diffusive transport of palladium along the Rh(111)/TiN(111) coincidence interface (TiN terminated by Ti), near-coincidence 16:13 cell, rotated through 13.9°, TiN layer under -0.4% and -0.4% in-plane strain / RPBE (remark: the same calculation in r2SCAN missed its lab check; an idealized interface; metastable, as the host can rebuild around the defect) / energy of the pair of substitutional Pd and a vacancy on Rh sites above the most stable state of Pd there 1.28 eV